Computed values

Calculations on a single Au adatom on bare monoclinic HfO2(-111) with transition-state theory on PBEsol with r2SCAN+rVV10's prefactor (remark: the same calculation in r2SCAN+rVV10 missed its lab check on barriers) yield a per-path rate constant for hopping in the direction with the second-lowest barrier at 25 °C of 220000 s⁻¹, a per-path rate constant for hopping in the direction with the second-lowest barrier at 100 °C of 6.1e+06 s⁻¹, a per-path rate constant for hopping in the direction with the second-lowest barrier at 250 °C of 2.7e+08 s⁻¹ and a per-path rate constant for hopping in the direction with the second-lowest barrier at 400 °C of 2.1e+09 s⁻¹. Calculations on the reaction O-H* + SiH3Me → O-SiH2Me* + H2 (first ligand exchange) on α-cristobalite SiO2(101) with 4.9 single silanols per nm² (1.63 nm² cell) with RPBE//r2SCAN+rVV10 (remark: r2SCAN+rVV10 missed its lab check on barriers) yield a transition-state energy above the adsorbed reactants of 1.66 eV, a transition-state energy relative to the separated reactants of 1.78 eV, a reverse activation barrier Ea,r with respect to the adsorbed products of 2.27 eV and an overall barrier Eb (biggest climb from any state to a downstream state, up to and including desorption) of 1.78 eV.